First-principles data

| formula | symmetry | system | method | remark | result |
|---|---|---|---|---|---|
| 4H-silicon carbide | - | Ga–Mg defect pair (Ga(Si)–Mg(Si)), 4H polytype, charge -1, spin 1, on the hexagonal site of Si and the quasi-cubic site of Si, about C1 symmetry, nucleus: Si with 4 C at 1.85 to 1.89 Å, 3.76 Å from the atom with the most spin | DD-PBE0 on HSE06 geometries | the ground state is unsure | local spin population from Voronoi analysis 0.004 electrons |
| monoclinic HfO2 | P21/c | Lu on Hf's site next to interstitial Cu, charge +1, spin 1/2, about C1 symmetry, nucleus: Hf with 7 O at 2.05 to 2.24 Å and 1 Cu at 2.55 Å, 2.55 Å from the atom with the most spin | HSE06 hybrid DFT | - | local spin population from Voronoi analysis -0.006 electrons; Nd↑ − Nd↓ in the atom's PAW sphere -0.005 electrons |
| HZO | Pc, #7 | S substituting for O, polar orthorhombic phase, Hf and Zr in alternate (001) planes, charge -1, spin 1/2, on the O site with 1 Hf and 2 Zr at a mean 2.11 Å, about C1 symmetry, nucleus: Hf with 7 O at 2.03 to 2.27 Å, 3.42 Å from the atom with the most spin | PBEsol on HSE06 geometries | - | local spin population from Voronoi analysis 0.012 electrons |